Calculated properties

DFT-PBEsol run on Mo3Al (Pm-3n), randomly placed Al atoms on Mo sites, 12.0 per 100 lattice sites, or 16% of the Mo sites finished: typical nearest-neighbour Al–Al separation = 2.72 angstrom, typical interatomic distance from aluminum to the closest molybdenum atom = 2.71 angstrom, typical nearest-neighbour Mo–Mo separation = 2.43 angstrom
DFT-PBEsol run on Ta (elemental tantalum) (Im3̄m), randomly placed Al atoms on Ta sites, concentration of 6.0 per 100 host sites finished: typical nearest-neighbour Al–Al separation = 3.68 angstrom, typical interatomic distance from aluminum to the closest tantalum atom = 2.82 angstrom, typical nearest-neighbour Ta–Ta separation = 2.81 angstrom
DFT-PBEsol run on PdAl (P2₁3), antisite disorder, chemical long-range order 0.00 on a scale from 0 for random to 1 for ordered (remark: the lattice partly rebuilt itself on relaxing; a cell changed shape, which a film might not allow) finished: typical nearest-neighbour Al–Al separation = 2.75 angstrom, typical interatomic distance from aluminum to the closest palladium atom = 2.48 angstrom, typical nearest-neighbour Pd–Pd separation = 2.77 angstrom
DFT-PBEsol run on CuAl (C2/m), antisite disorder, chemical long-range order 0.50 on a scale from 0 for random to 1 for ordered (remark: not fully relaxed) finished: typical nearest-neighbour Al–Al separation = 2.66 angstrom, typical interatomic distance from aluminum to the closest copper atom = 2.44 angstrom, typical nearest-neighbour Cu–Cu separation = 2.49 angstrom